Computed values

Compound, Theory, Remark, Result
the reaction (Cp)* → CHCHCHCHCH* on Ni/Si-terminated NiSi(111), rev-vdW-DF2, this method missed its lab check, activation barrier from the adsorbed reactant 1.62 eV
dissociation of adsorbed CH4 into CH3* and H* on Si-terminated t-WSi2(112) (tetragonal), RPBE//rev-vdW-DF2, -, activation barrier from the adsorbed reactant 1.57 eV; energy of the transition state relative to the gas-phase reactant 1.64 eV
CH2CHCH* → CHCHCH* + H* on Mo(110), rev-vdW-DF2, this method missed its lab check, activation barrier from the adsorbed reactant 0.39 eV
the reaction CH3N(CH2)CH2C(CH2)O* → CH2N(CH2)CH2C(CH2)O* + H* on Cu(111), r2SCAN+rVV10//rev-vdW-DF2, the same calculation in rev-vdW-DF2 missed its lab check, activation barrier from the adsorbed reactant 1.06 eV